Simulation summary

Crystal & Symmetry & Functional & Spontaneous magnetization [T] & DOS spin polarization at E_F [%] \\
\hline
S4Se2Ta3 & P3m1 & r2SCAN+rVV10 & 0.13 & -41 \\